| compound | system | theory | net spin moment (charge -1) [μB] | net spin moment (charge -2) [μB] |
|---|---|---|---|---|
| beta-gallia | N_O–Be_Ga center | HSE06 hybrid DFT | 1 | 0 |